{"compound": "RbInSi2S6", "space_group": "I4/mcm", "method": "r²SCAN", "change of the mean refractive index with pressure [10⁻³ per GPa]": 102.11, "largest stress-optic coefficient [per TPa]": 88.94, "largest acousto-optic figure of merit for longitudinal sound [10⁻¹⁵ s³/kg]": 212.57, "largest Brillouin figure n⁷p²/ρv [10⁻⁹ m² s/kg]": 1478.4}